Simulation summary

Within HSE06 + SOC, a-Ti0.50Si0.50/Si interface model 10 with B_Si in plane 5 (site 1, 4 Si in the first shell) is found to have a dopant segregation energy referenced to the bulk of -0.657 eV and a change in electron Schottky barrier height of 1.28 eV.

F diffusion via the O-Si⁴⁺-O pathway in amorphous SiO2 (model D, site 18, Si-O-Si bond angles of 116° and 148°) was studied in PET-MAD (a learned potential), where its E_form vs. the atom in crystalline Si equals 1.12 eV and its migration barrier Em equals 1.24 eV.

Within PET-MAD (a learned potential, unrelaxed), the As-on-Si defect in atomic layer 4 (site 6, next to 4 Si atoms) of the Si/amorphous Ti0.50Si0.50 junction, wide sample 6 is found to have a dopant segregation energy referenced to the bulk of -0.0345 eV.

the Sb-for-Si substitution in layer 1 of a-Ti0.62Si0.38/Si interface sample 2 (site 3, NN: 4 Ti + 3 Si) was studied in PET-MAD (a learned potential, unrelaxed), where its dopant segregation energy referenced to the bulk equals -0.198 eV.

Within r2SCAN (VASP), O adsorbed on monolayer Al on Ir/Re(0001) under +2% strain is found to have an O adsorption energy at 1/4 ML coverage of -4.86 eV, an oxygen adsorption energy for the coverage step from 1/4 to 1/2 ML of -4.87 eV, an adsorption energy of oxygen on increasing the coverage from 1/2 to 1 ML of -5.34 eV and a perpendicular O–substrate stretch at θ = 1/4 ML of 477 cm^-1.

Within LDA (CP2K, unrelaxed, minimal basis), the S-doped Cu Σ7(123) grain boundary (large-volume substitutional site) is found to have a RA product of 0.6266 fΩ m².

Within PET-MAD (a learned potential), B hopping along O-Si⁴⁺-O in amorphous SiO2, model B (around 1: Si-O-Si 117° and 130°) is found to have a final-state energy relative to the initial state of the hop of -0.622 eV and a migration barrier Em of 1.12 eV.

Within MP2 (PySCF, basis: jun-cc-pV(Q+d)Z), the insertion AlCl + F3Si–NH2 → F3Si–AlCl–NH2 is found to have an E_bind of the complex of 14.08 kJ/mol, an energy barrier of the insertion reaction of 80.53 kJ/mol and an E(products) − E(reactants) of -77.58 kJ/mol.

Within a tunnelling model on HSE06 + SOC, the Al-on-Si defect in atomic layer 4 (site 8, next to 4 Si atoms) of the Si/amorphous Ti0.50Si0.50 junction, wide sample 7 is found to have a base-10 logarithm of the contact resistivity in Ω·cm² of -9.10.

In for Si in plane 3 (site 1, with 4 Si as neighbours) at a contact of amorphous Ti0.50Si0.50 on Si, sample 7 was studied in r²SCAN, where its volume expansion caused by the dopant equals 7.93 Å3, its post-dopant-removal residual energy equals 0.00055 eV and its unsigned residual change in volume following dopant removal equals 0.13 Å3.

Within PET-MAD (a learned potential), Ge hopping along Si¹⁺-O-Si²⁺ at a Si(110)/SiO2 interface, model A (across 10: Si-O-Si 139°) at +4.2% strain is found to have a final-state energy relative to the initial state of the hop of 0.367 eV and a migration barrier Em of 1.55 eV.

the Σ5(310) boundary of rhodium with its compressed atomic site left vacant was studied in LDA (SIESTA, on a learned potential's structure, single-ζ), where its RA product equals 0.6648 fΩ m².

Si hopping along O-Si⁴⁺-O in amorphous SiO2 with an oxygen vacancy (around 9: Si-O-Si 118° and 126°) was studied in PET-MAD (a learned potential), where its final-state energy relative to the initial state of the hop equals -0.773 eV and its migration barrier Em equals 0 eV.

the insertion of SiHCl into H3Si-Cl was studied in MP2 (Psi4), where its E_bind of the complex equals 23.59 kJ/mol, its energy barrier of the insertion reaction equals 8.63 kJ/mol and its E(products) − E(reactants) equals -198.04 kJ/mol.

Within HSE06 + SOC, As substituting for Ge in the amorphous layer at the Ti0.62(Si,Ge)0.38/Si0.5Ge0.5 interface (site 2, coordinated by 4 Ti, 1 Ge and 1 Si, sample 2) is found to have a dopant segregation energy referenced to the bulk of -1.51 eV and a change in electron Schottky barrier height of -0.0823 eV.

H3CH2Si–Cl bond insertion by SiF(NH2) was studied in OrbMol (a learned potential, on PBE0 structures), where its E_bind of the complex equals 11.25 kJ/mol, its energy barrier of the insertion reaction equals 65.87 kJ/mol and its E(products) − E(reactants) equals -114.53 kJ/mol.

O2 on a one-atom-thick Re overlayer on Os(0001) in the presence of 3/4 ML of O adatoms was studied in PET-MAD (a learned potential), where its activation barrier for dissociation of O2 equals 0.00 eV and its reaction energy for dissociative O2 adsorption equals -7.46 eV.

S hopping along O-Si⁴⁺-O in amorphous SiO2, model C (around 144: Si-O-Si 165° and 142°) at -1.4% strain was studied in HSE06, where its E_form vs. the atom in crystalline Si equals 2.17 eV and its final-state energy relative to the initial state of the hop equals -0.792 eV.

Within the mean of r2SCAN and BEEF-vdW, oxygen on Ti(0001), after 10 L of O2 at 450 K is found to have an E_ads of the last O atoms of -5.80 eV and a mean ΔE_ads per adsorbed O atom of -5.93 eV.

the As diffusion hop via Se_O–Si⁴⁺–O in Si(111)/SiO2 interface model D (around site 27, ∠Si–O–Si = 148° and 131°) was studied in PET-MAD (a learned potential), where its E_form vs. the atom in crystalline Si equals 3.32 eV and its final-state energy relative to the initial state of the hop equals 0.576 eV.

H3Si–I bond insertion by AlH was studied in MP2 (PySCF), where its E_bind of the complex equals 19.33 kJ/mol, its energy barrier of the insertion reaction equals 23.04 kJ/mol and its E(products) − E(reactants) equals -194.99 kJ/mol.

the O-decorated Σ11(113) Cu GB (interstitial positions 1 and 2 occupied, 2-fold cell) was studied in PET-MAD (a learned potential, grain ang: 16, relaxed ang: 12), where its segregation energy per point defect equals -0.654 eV, its GB energy equals -0.641 J m-2 and its excess free volume equals 0.882 angstrom.

Within PET-MAD (a learned potential), O2 on a one-atom-thick Cu overlayer on Tc(0001) in the presence of 1/2 ML of O adatoms is found to have an activation barrier for dissociation of O2 of 0.00 eV and a reaction energy for dissociative O2 adsorption of -1.70 eV.

Al substituting for Ge in plane 5 (site 3, 1 Ge and 3 Si neighbors) at the a-Ti0.50(Si,Ge)0.50/Si0.5Ge0.5 interface, sample 4 was studied in HSE06 + SOC, where its dopant segregation energy referenced to the bulk equals -0.463 eV and its change in electron Schottky barrier height equals 0.780 eV.